optB88-vdW//rev-vdW-DF2 gives Ta$_3$B$_4$ (Immm, #71) (remark: not checked against measurements) a harmonic formation enthalpy at 298 K of -0.729 eV per atom. RPBE//rev-vdW-DF2 gives Co$_3$Si (P6$_3$/mmc, #194) a harmonic formation enthalpy at 298 K of -0.222 eV per atom. RPBE//rev-vdW-DF2 predicts that Ta$_3$P (P4$_2$/nbc, #133) (remark: not checked against measurements) has a Δ$_f$H at T = 298 K, harmonic, referenced to Ta(s) + black P of -0.601 eV per atom. optB88-vdW//rev-vdW-DF2 predicts that tricobalt boride (Pnma, #62) (remark: not checked against measurements; a lower electronic state may exist) has a harmonic formation enthalpy at 298 K of -0.165 eV per atom. RPBE//rev-vdW-DF2 gives trititanium pentoxide (C2/m, #12) (remark: not checked against measurements) a harmonic-phonon reaction enthalpy for formation from solid Ti and O$_2$ gas (298 K, 1 bar) of -2.751 eV per atom. RPBE//rev-vdW-DF2 gives MgZn2-type TiZn$_2$ (remark: not checked against measurements) a harmonic formation enthalpy at 298 K of -0.188 eV per atom. RPBE//rev-vdW-DF2 gives beta-divanadium hydride (C2/m, #12) (remark: not checked against measurements) a harmonic-phonon reaction enthalpy for formation from solid V and H$_2$ gas (298 K, 1 bar) of -0.097 eV per atom. r²SCAN+rVV10//rev-vdW-DF2 gives Pd$_7$P$_3$ (R$\bar{3}$, #148) (remark: not checked against measurements; counts from a falsely ferromagnetic state of an element) a Δ$_f$H at T = 298 K, harmonic, referenced to Pd(s) + black P of -0.506 eV per atom. RPBE//rev-vdW-DF2 gives β-Mo$_8$O$_{23}$ (remark: not checked against measurements; its phonons are doubtful) a harmonic-phonon reaction enthalpy for formation from solid Mo and O$_2$ gas (298 K, 1 bar) of -1.812 eV per atom. rev-vdW-DF2 predicts that hafnium diphosphide (Pnma, #62) (remark: not checked against measurements) has a Δ$_f$H at T = 298 K, harmonic, referenced to Hf(s) + black P of -0.976 eV per atom. RPBE//rev-vdW-DF2 predicts that Hf$_3$P$_2$ (Pnma, #62) (remark: not checked against measurements) has a Δ$_f$H at T = 298 K, harmonic, referenced to Hf(s) + black P of -1.130 eV per atom. rev-vdW-DF2 gives cubic titanium carbide (remark: not checked against measurements) a harmonic formation enthalpy at 298 K of -0.958 eV per atom.